DFT results

PBEsol ΔSCF on r2SCAN+rVV10 geometries run on H-covered Si(100)-p(2×1) with all dimers doubly occupied (one H per dimer Si), Si atom (in F2Si; bonded to 2 F, and to 2 Si of the surface) of reacted SiF2 (inserted into a surface Si-Si bond), surface coverage 0.85 nm⁻² (remark: not checked against measurements; other products may be lower) finished: XPS chemical shift of Si 2p3/2 vs. Si bonded to 2 F in SiF2(g) = -4.00 eV
r2SCAN+rVV10 run on amorphous SiO2 of ordinary density, built by bond switching, reaction Si-O + HF → Si-F + H-O of one molecule with one Si-O bond, at one 1.64 Å bond picked for a low transition state, with the attacked Si bonded to 4 O, and the leaving O to 2 Si at an angle of 129° to the bond (remark: this method missed its lab check on reaction energies; the glass is a bond-switching model) finished: Gibbs energy of reaction Δ_rG (25 °C, all partial pressures 1 bar) = 0.15 eV, Gibbs energy of reaction Δ_rG (400 °C, all partial pressures 1 bar) = 0.69 eV, Gibbs energy of reaction Δ_rG (900 °C, all partial pressures 1 bar) = 1.39 eV
PBE0-D3(BJ)//ωB97X-D3(BJ) run on gaseous MgH(NH2), name: amidohydridomagnesium (remark: not checked against measurements) finished: vertical IP = 8.76 eV, adiabatic IE = 8.47 eV
PBEsol + defect scattering theory run on CoSi2 (space group Fm-3m), off-center F on Si's site (remark: not checked against measurements) finished: specific residual resistivity (dilute limit) = 17.6 μΩ cm per at.%